DFT results

With RPBE on r2SCAN geometries, we obtain for the recoil ejection of Hf from the surface of bare monoclinic HfO2(-111) (kick along the outward normal to the Hf atom, which has 6 Hf-O bonds to the surface and lies 0.91 Å below the highest atom, 1.31 nm² cell at 0 K) (remark: not checked against measurements) a rigid dissociation energy for loss of neutral Hf (no atoms relaxed) of 22.29 eV.

With r2SCAN+rVV10, we obtain for a neutral As atom on Si's site in clean Si(001)-2×1, with its top layer of P (2.36 nm² cell) an average bond length between As in the second atomic layer and its host neighbors of 2.52 Å, a mean length of the As atom's bonds to the host (in the third atomic layer (between the dimer rows)) of 2.50 Å, a mean length of the As atom's bonds to the host (in the third atomic layer (under a dimer row)) of 2.37 Å, a mean length of the As atom's bonds to the host (in the fourth atomic layer (between the dimer rows)) of 2.46 Å, a mean length of the As atom's bonds to the host (in the fourth atomic layer (under a dimer row)) of 2.38 Å and a mean distance from arsenic in the sixth atomic layer to its bonded host neighbours of 2.43 Å.

With r2SCAN+rVV10, we obtain for O2 on a free-standing MoS2 monolayer (0.72 intact molecules per nm²) a nearest nonbonded approach of adsorbate O to surface S of 3.50 Å and a largest Δr(O–O) upon adsorption of 0.001 Å.

With DFT-r2SCAN, we obtain for an H atom (neighbours Zn at 1.74 Å (which has 3 O), In at 1.94 Å (5 O); nearest O at 2.57 and 2.69 Å) at an O vacancy holding one H (charge +1; as H on metal; the missing O was bonded to 1 In, 2 Ga and 1 Zn; nearest metals Zn at 1.9 Å, In at 2.0 Å, Ga at 2.4 Å, Ga at 2.9 Å and Ga at 3.2 Å) in amorphous phase of In-Ga-Zn-O with 1:2:1 cation stoichiometry (remark: such values missed their lab check, which had only other elements; a learned potential made the glass; includes a lasting rearrangement of the glass) a ²H quadrupole coupling constant C_Q of 0.044 MHz and an asymmetry parameter η of the electric field gradient tensor of 0.51.

With PBE0-D3(BJ)//ωB97X-D3(BJ), we obtain for the reactant complex of the gas-phase reaction Al(CH3CH(CH3)O)(CH3)2 + HOSiH2OSiH2OH → Al(OSiH2OSiH2OH)(CH3)2 + CH3CH(CH3)OH (singlet; path: proton relay through the neighboring OH; second reactant: a molecular model of a pair of neighbouring silanols; surface modeled: silica) (remark: not checked against measurements) a relative enthalpy at 298 K (vs. separated reactants) of -114.2 kJ/mol.

Calculations on a Cl atom (in ClH2Si; bonded to Si) of reacted SiH2Cl2 (split into ClH4NSi (with NH2 from the slab, with no bond to the surface) and Cl (on Si)) on Si(100)-(2×1) with one NH2 and one H coadsorbed on each dimer in a non-alternating arrangement along the row (0.85 nm⁻² coverage) with HSE06 ΔSCF on r2SCAN+rVV10 geometries (remark: its lab check passed, but had no case like this; other products may be lower) yield a Cl 2p3/2 core-level binding energy (CLBE, from the surface's pre-adsorption vacuum level, aligned to one measured peak) of 203.94 eV.

Calculations on the initial uptake of MoCl5 after the inhibitor aniline (100 Pa; a full layer wherever it stays) on bare Mo(110) versus methylated amorphous SiO2 (a model of SiOCH), with 2.8 Si-CH3 and 1.4 OH per nm² (precursor partial pressure 10 Pa) with transition-state theory on r2SCAN+rVV10 (no better than guessing on published processes) (remark: this method missed its lab check on sticking probabilities; first steps on ideal surfaces, not a film's selectivity; one patch of a glass that a learned potential made; the slab may have a lower form; this approach missed its lab check on selectivity; uptake on SiOCH is rough) yield a log10 of the uptake selectivity for Mo(110) over SiOCH (ratio of rates) at 250 °C of 3.3.

With RPBE//rev-vdW-DF2, we obtain for MoF5(a) → MoF4(a) + F(a) on the Mo(110) surface with a preadsorbed boron density of 23.2 atoms/nm² (periodic surface cell of 1.12 square nanometres) (remark: this method puts whole depositions too far uphill; a ligand has nearly left the adsorbed molecule; an adsorbed state may be short-lived) a reaction energy for separately adsorbed reactants and products of -1.40 eV.

Calculations on the reaction O-H* + GaCl3 → O-GaCl2* + HCl (first ligand exchange) on hydroxylated wurtzite ZnO(0001), with 5.6 bridging OH per nm² (1.08 nm² cell) with transition-state theory on ωB97M-V//r2SCAN+rVV10 (remark: r2SCAN+rVV10 missed its lab check on barriers; the polar slab has an unscreened field; the products lie above the transition state; the saddle may be that of another motion) yield a log10 of the rate constant in s⁻¹ from an intermediate at 100 °C of -11.7, a log10 of the rate constant in s⁻¹ from an intermediate at 200 °C of -6.2, a log10 of the rate constant in s⁻¹ from an intermediate at 300 °C of -2.6 and a log10 of the rate constant in s⁻¹ from an intermediate at 400 °C of -0.1.

With DFT-PBEsol, we obtain for wurtzite ZnO doped with 4.17% Be on the cation sites (zero pressure, one Zn46Be2O48 SQS, single-domain state) (remark: not checked against measurements) a C11 of 207 GPa, a C12 of 123 GPa, a C13 of 110 GPa, a C33 of 223 GPa and a C44 of 38 GPa.

With B2GP-PLYP-D3(BJ)//ωB97X-D3(BJ), we obtain for the dipolar dissociation (DD) channel e⁻ + TaFCl3 → F⁻ + [TaCl3]⁺ + e⁻ (gas phase) (remark: not checked against measurements) a thermochemical threshold Eth(0 K) of 10.01 eV.

Calculations on the decomposition CH3CHCH2* → CH2CHCH2* + H* over Ni-terminated δ-Ni2Si(100), indexed with b < a < c with rev-vdW-DF2 (remark: this method missed its lab check) yield an Ea from the adsorbed reactant of 0.67 eV and a transition-state energy referenced to the vapour-phase reactant of -0.71 eV.